DFT results

r2SCAN+SOC gives the (101̄0) facet of yttrium palladium zinc silicide Y₃PdZn₃Si₂ (P6̄2m) (film thickness 11.7 Å) a γ_surf of 1.48 J/m2.

PBEsol predicts that La₄Mn₂NiPt₅Si₈ (Fmm2) has a heat of formation of -0.99 eV per atom.

PBEsol gives a neutral O interstitial in In3Ga2AlSb6 (P2) (24-atom cell, from the pure elements) an energy of formation of -2.13 eV.

PBEsol gives Co3PdNi4 (R3m) a cell length a of 2.508 angstrom and a c-axis length of 48.64 angstrom.